| crystal | space group | system | expt. | method | remark | calculated band gap [eV] |
|---|---|---|---|---|---|---|
| Au3Al3SeS5 | Cm, monoclinic | - | - | HSE06 | - | 2.38 |
| RhAsS | P213 | (001) surface, 8.6 Å film | bulk RhAsS (phase not stated): band gap 1.2 eV | PBEsol | doubtful: the gap is so narrow that the bands may be crossed or inverted | 0.12 |